Calculated properties

Q: What does SevenNet-l3i5+D3(BJ) (machine-learned potential) give for S_O in ordered K0.25Li0.75TaO3 [Im-3] (1/24 substitution)?
A: The substitutional energy is 4.01 eV.

Task: estimate the N12 result for the barium bismuth oxide Ba5Bi2O2 [C2/m] (remark: doubtful: it includes the strain energy of another functional's geometry).
Answer: formation energy -1.50 eV/atom

Q: What does r2SCAN meta-GGA give for a (100) slab of hafnium sulfide HfS [I41md] (d_slab = 11.8 Å)?
A: The electron affinity (EA) is 4.08 eV.

Task: estimate the DFT (PBEsol) result for a (010) slab of Ga3NP2 [Imm2] (d_slab = 16.4 Å).
Answer: VBM depth below vacuum 5.23 eV

Task: estimate the r2SCAN+rVV10 result for Al substituting for Sn in Pb5SnS5Te [P3m1] (1 in 4) (remark: doubtful: the cells may differ in a second way, such as a distortion that only some of them made, so their differences needn't come from the stated change).
Answer: computed max. energy gap near EF 0.851 eV

Q: What does DFT (PBEsol) give for a (100) slab of Cr-Pd compound Cr3Pd7 [C2/m] (d_slab = 13.5 Å) (remark: not the ground state)?
A: The average DOS within approximately ±0.2 eV of the Fermi level is 1.285 states/eV per atom, the spin polarisation near the Fermi level is 57.96 % and the maximum spin magnetic moment on a single atom is 3.305 Bohr magnetons.

Task: estimate the DFT-LDA result for TaPt2S2Se4 [Cm] (remark: doubtful: it includes the strain energy of another functional's geometry).
Answer: formation energy -0.56 eV/atom

Q: What does HSE06 hybrid DFT give for the (110) surface of Nb2RhAu2 [Immm] (9.3 Å film) (remark: doubtful: it includes the strain energy of another functional's geometry)?
A: The surface energy γ is 1.75 J m⁻².